Computed values

formula & case & method & remark & result \\
\hline
wurtzite CoO(0001) with 5.7 bridging OH per nm² (a model of cobalt's native oxide), carrying the product of Ru(tmm)(CO)3 → C7H5O3Ru* + H* (by C-H scission, and then H2O leaves to the gas, taking the surface's OH with it) & reaction Ru(CO)3(C4H5)* + H2 → Ru(CO)2(C4H5)(H2)* + CO, 1.40 nm² cell, gas at 10 Pa & transition-state theory on rev-vdW-DF2//r2SCAN+rVV10 & not checked against measurements; the precursor's own reaction is doubtful; this method nearly closes the oxide's gap & Arrhenius-form activation energy for release of the gaseous product from the surface at 250 °C 0.54 eV; log10 of the desorption rate constant of the gaseous product in s⁻¹ at 250 °C 10.8 \\
α-cristobalite SiO$_{2}$(101) with a surface NH$_{2}$ density of 4.9 nm⁻² & reaction N-H* + RuCp2 → N-Ru(C5H5)* + CpH (RuCp2 = bis(cyclopentadienyl)ruthenium), 1.63 nm² cell, gas at 10 Pa & transition-state theory on rev-vdW-DF2//r2SCAN+rVV10 & not checked against measurements; the slab has a lower form; the surface is metastable, as it has a lower form & Arrhenius-form activation energy for release of the gaseous product from the surface at 250 °C 1.03 eV; log10 of the desorption rate constant of the gaseous product in s⁻¹ at 250 °C 8.4 \\
bare Cu(111) & reaction [C3H7O]* + HfCp(NMe2)3 → NMe2* + [C3H7O]Hf(C5H5)(NMe2)2 (HfCp(NMe2)3 = (cyclopentadienyl)tris(dimethylamido)hafnium) at a full inhibitor layer of isopropanol (bound by iPrOH → C3H7O* + ½ H2; 3.4 per nm²), less one molecule per cell,, 1.48 nm² cell, gas at 10 Pa & transition-state theory on r2SCAN+rVV10 & not checked against measurements; with estimated vibrations & Arrhenius-form activation energy for release of the gaseous product from the surface at 250 °C 0.91 eV; log10(A$_{des}$ / s⁻¹) for the gaseous product at 250 °C 21.6; log10 of the desorption rate constant of the gaseous product in s⁻¹ at 250 °C 12.8 \\
aminated monoclinic HfO2(001), with 3.8 bridging NH2 and 3.8 bridging OH per nm² & reaction [C6H6N]* + MoO2Cl2 → Cl* + [C6H6N]MoO2Cl at a full inhibitor layer of aniline (bound by aniline + NH2* → C6H6N* + NH3; 3.8 per nm²), 1.06 nm² cell, gas at 10 Pa & transition-state theory on r2SCAN+rVV10 & not checked against measurements; the slab has a lower form; with estimated vibrations & Arrhenius-form activation energy for release of the gaseous product from the surface at 400 °C 0.98 eV; log10(A$_{des}$ / s⁻¹) for the gaseous product at 400 °C 18.8; log10 of the desorption rate constant of the gaseous product in s⁻¹ at 400 °C 11.5 \\